Computed values

Within r²SCAN+rVV10, AgCuS in Cmcm is found to have a total magnetic moment per atom of 0.00 Bohr magnetons per atom.